DFT results

intermetallic Ag7In3 (P-1, triclinic) was studied in DFT-HSE06, where its density of states within about 0.4 eV of the Fermi energy equals 0.248 states/eV per atom.

Within vdW-DF2, intermetallic Hf2MoPt (P4/mmm, tetragonal) is found to have a density of states within about 0.4 eV of the Fermi energy of 0.641 states/eV per atom.

Co2HfSi2 (I4/mmm) was studied in HSE12s, where its density of states within about 0.4 eV of the Fermi energy equals 0.274 states/eV per atom.

Al2SbP (P-4m2) was studied in SOGGA11, where its mean atomic volume equals 24.5 Å³/atom.